Simulation summary

Task: estimate the HSE06 hybrid DFT result for tetragonal TbIr2Si2 (100) (No. 129) (6.1 Å film).
Answer: calculated bandgap 0.00 eV

Q: What does HSE12s give for trigonal LiZrMn2Se6 (No. 164)?
A: The largest single-site spin moment (m_max) is 4.251 μB.

Q: What does r²SCAN+D3(BJ) give for a sheet of Mo2S3Te (C2/m) (1 layer) (remark: doubtful)?
A: The CBM depth below vacuum is 3.65 eV.

Q: What does SevenNet-0 (machine-learned potential) give for the point defect Al_i^{×} in orthorhombic Ga3Al4As6Sb (No. 44) (28-atom cell, from the pure elements)?
A: The E_form is 1.59 eV.

Task: estimate the r2SCAN meta-GGA result for Pd substituting for Co in SrCo2Ga9 (P6/mmm) (1 in 4).
Answer: a 7.890 Å, lattice parameter c 3.909 Å, mean dopant-site bond length (CN = 3) 2.346 Å and change in average atomic volume 2.804 %

Q: What does HSE06 hybrid DFT give for the (100) surface of Li5CuO4 (P-1) (13.2 Å film)?
A: The CBM depth below vacuum is 2.65 eV.

Task: estimate the HSE06 hybrid DFT result for GdPd2Ga3 (P6/mmm).
Answer: DOS near EF (about ±0.4 eV) 0.322 states/eV per atom, spin polarisation in the vicinity of the Fermi level -3.73 %, modulus of rigidity (Hill average) 63.70 GPa, Hill-averaged Young's modulus 161.9 GPa, second-order elastic constant C11 191.8 GPa and second-order elastic constant C12 66.54 GPa

Q: What does HSE12 give for a neutral Pd interstitial in PtPd3In4 (R3) (32-atom cell)?
A: The DOS near EF (about ±0.4 eV) is 0.224 states/eV per atom.

Task: estimate the HSE06 hybrid DFT result for tetragonal TiPt (110) (No. 123) (13.8 Å film).
Answer: DOS near EF (about ±0.2 eV) 0.868 states/eV per atom

Q: What does PET-OMAD-S (machine-learned potential) give for hexagonal Ti2PtCuAl2 (11-20) (No. 187) (6.5 Å film)?
A: The γ_surf is 1.86 J/m².

Task: estimate the rev-vdW-DF2 result for monoclinic Pd3Au2SnAs2 (No. 8) (remark: doubtful: it includes the strain energy of another functional's geometry).
Answer: formation energy per atom -0.10 eV/atom

Q: What does DFT-LDA give for rhombohedral Cd4ZnSTe4 (11-20) (No. 160) (8.9 Å film)?
A: The CBM depth below vacuum is 4.03 eV.

Q: What does v2-sregTM give for La6Pt4NiAuIn6 (P-62m)?
A: The DOS near EF (about ±0.4 eV) is 0.655 states/eV per atom.

Q: What does PET-OMAD-S (machine-learned potential) give for the point defect V_B^{×} in tetragonal BaIr2B2 (No. 139) (25-atom cell, from the pure elements)?
A: The E_form is 1.56 eV.

Task: estimate the HSE06 hybrid DFT result for a slab cut parallel to the (100) plane of TlHBr2 (about 7 Å thick (on the ordered crystal's own axes), with Cl for the outermost Br).
Answer: calculated smallest valence-to-conduction band gap at the same k-point 3.721 eV

Q: What does PET-OMat-S (machine-learned potential) give for triclinic Cu2InAlS3Se (No. 1)?
A: The V/N is 21.0 Å^3/atom.